Computed values

1. 6-atom Mn cluster on hydroxylated monoclinic HfO₂(1̄11), with 2.3 terminal OH and 2.3 bridging OH per nm², energetically best mounded or standing shape: r2SCAN+rVV10 shortest Mn-Mn distance within the cluster 2.42 Å, shortest distance to a surface O atom 2.01 Å, net Bader charge on the cluster 0.96 e, net Hirshfeld spin moment on the cluster 0.3 μB, adhesion energy against the free cluster frozen in this shape (positive if bound) 5.27 eV
2. Mg_W substitutional defect at the (114) symmetric [11̄0]-tilt grain boundary in C11b WSi₂, solute swapped for a W atom 0.6 Å from the plane of the boundary, one per 0.82 nm² of boundary area: r2SCAN (remark: not checked against measurements) segregation energy from a substitutional site in bulk WSi2 (negative if bound) -1.41 eV
3. OH-terminated amorphous SiO₂ (4.1 OH nm⁻²), band of the Si-O stretch of OH bonded to Si (the lower in wavenumber of 2 such; one mode per cell) at the reacting site after the step O-H* + SiMe3(NC4H8) → O-SiMe2(NC4H8)* + CH4, lateral cell size 1.5 nm²: r2SCAN+rVV10 (remark: not checked against measurements; one small patch, and a learned potential made the glass; the product may have lower forms) infrared intensity (per cell, field normal to the surface) 4.3 km/mol
4. amorphous InGaZnO4 (cooled at 270 K/ps), In atom (neighbours O at 2.09, 2.15, 2.17 and 2.19 Å; nearest metal Zn at 2.97 Å; 2.38 Å from the defect) at an O vacancy holding one H (charge 0; as H on metal; the missing O was bonded to 1 In, 1 Ga and 2 Zn; nearest metals Ga at 1.8 Å, Zn at 1.9 Å, Zn at 2.2 Å, In at 2.4 Å and Zn at 3.4 Å): HSE06 on r2SCAN geometries (remark: a learned potential made the glass; it may ionize in a larger cell; this form is never the stable one in HSE06) net s spin on the atom (in its PAW sphere) 0.052 electrons, net p spin on the atom (in its PAW sphere) 0.029 electrons, net d spin on the atom (in its PAW sphere) 0.010 electrons
5. monoclinic zirconium oxide, N_O–Mg_Zr center, charge +2, at a 3-fold site of O, C1 symmetry, local vibrational mode: the highest of 2, mainly a stretch of O-N: PBEsol at r2SCAN's lattice (remark: its lab check passed, but had no case like this) harmonic wavenumber 1159 cm-1
6. β-trisilicon tetranitride in P6₃/m, no. 176, Va_N–P_Si center, on N bonded to 3 Si at 1.74 Å on average, magnetization 0 μB per cell at charge -2 and 1 μB per cell at charge -3: HSE06 (remark: it has rearranged away from the named sites; such energies were too low in their lab check) vertical emission energy if radiative (electron capture at charge -2) 0.13 eV, vertical photoionization energy (electron release from charge -3) 3.05 eV, vertical emission energy if radiative (hole capture at charge -3) 2.72 eV, vertical photoionization energy (hole release from charge -2) 5.63 eV
7. ordered Hf₀.₅Zr₀.₅O₂ in Pc, no. 7, Ag_Hf defect, N↑ − N↓ equivalent to 1 μB at q = -2 and 0 μB at q = -3: DD-r2SCAN transition level above valence band (-2/-3) 3.16 eV, transition level below conduction band (-2/-3) 3.17 eV
8. atomic Cl adsorbed on Ru/Si-terminated CsCl-type RuSi(110) precovered with 16.5 Ru per nm², simulation cell of 0.97 nm² in the surface plane: r2SCAN+rVV10//rev-vdW-DF2 (remark: the same calculation in rev-vdW-DF2 missed its lab check on clean surfaces; the surface itself rearranges; the program warned about an electronic state) adsorption energy (negative if bound) -4.60 eV, change in adsorption energy from the clean surface (positive if weaker) -1.53 eV
9. Pt(111) surface with a 1/4 ML (2×2) oxygen overlayer in fcc hollow sites, C atom (in C5H4N; bonded to H, N and C) of reacted pyridine (split into C5H4N (on O and Pt) and H (on Pt)), surface concentration Γ = 0.94 nm⁻²: PBEsol ΔSCF on r2SCAN+rVV10 geometries (remark: not checked against measurements; other products may be lower) core-level C 1s binding-energy shift (relative to C bonded to H, N and C in gaseous pyridine, after adding the adsorbate-free surface's work function) -0.89 eV
10. O vacancy near the interface of SiO₂ on the polar faces of 4H-SiC, 5.0 Å from interface 1 on the amorphous SiO₂ side, Si-face (0001) 4H-SiC/SiO₂ interface: r2SCAN (remark: one site in one model; one charge is only metastable; the same calculation in HSE06 missed its lab check) transition level above valence band of 4H-SiC (+2/0) -0.46 eV, transition level above valence band of 4H-SiC (+1/0) -0.94 eV
11. La impurity at the bcc Mo Σ7 (321)[1̄11] symmetric tilt GB, 0.93 nm² per solute atom: PBEsol (remark: the same calculation in r2SCAN missed its lab check) segregation energy from a substitutional site in bulk Mo (negative if bound) (most stable site) -2.24 eV
12. reaction SiH₃N(CH₃)₂* → SiH₂N(CH₃)₂* + H* on Si-terminated PtSi(011) (axes b < a < c) precovered with 15.8 Si per nm², simulation cell of 1.58 nm² in the surface plane: harmonic transition-state theory on r2SCAN+rVV10//rev-vdW-DF2 (remark: the same calculation in rev-vdW-DF2 missed its lab check on clean surfaces' barriers; the surface itself rearranges; the search may have missed a lower arrangement of the layer; may be too fast, as any rise to the separated fragments isn't counted) log10 of the forward rate constant in s⁻¹ (200 °C) 5.4, log10 of the forward rate constant in s⁻¹ (300 °C) 6.6, log10 of the forward rate constant in s⁻¹ (400 °C) 7.5, log10 of the reaction probability per collision from the gas (300 °C) -1.9
13. complex of one sulfur vacancy and 2 fluorine atoms near the interface of amorphous HfO₂ on single-layer WS₂, z = 1.5 Å into the WS₂ monolayer, with z = 0 at interface 1: HISS (remark: one site in one model; a metastable level in HSE06; includes a wider rearrangement of the stack; involves a charge at which the stack's own anions bond to each other; the same calculation in HSE06 missed its lab check) transition level above valence band of monolayer WS2 (+2/+1) 0.79 eV
14. cubic La2O3 in Ia-3, interstitial Al, with the pure elements as reservoirs: rev-vdW-DF2 with HSE06 band edges (remark: a lower state may be missing; not checked against measurements) formation energy with Fermi level in mid gap -1.64 eV, most stable charge with Fermi level in mid gap 3 e
15. a-HfO₂/ML-WSe₂, Hf atom (bonded to 6 O at 1.97 to 2.25 Å and 1 F at 2.13 Å; bonded to the added F; 2.3 Å into the amorphous HfO2 from the interface) at an O dangling bond (backed by two Hf) with F in place of the O (charge 0; 1.4 Å into the amorphous HfO2 from the interface) in a stack: HSE06 on HSE06+D3(BJ) geometries (remark: one small model of the interface) intrinsic-atomic-orbital (IAO) charge of Hf (ground state) 1.58 e
16. pristine TiN(100), ordered monolayer of the alcohol C12H26O (R-OH → RO* + ½ H2, R = dodecyl), areal density 3.2 nm⁻², 2-molecule supercell: optB88-vdW on rev-vdW-DF2 geometries (remark: not checked against measurements) reaction energy per molecule (from the uncoated surface and the gas, negative if favourable) -2.76 eV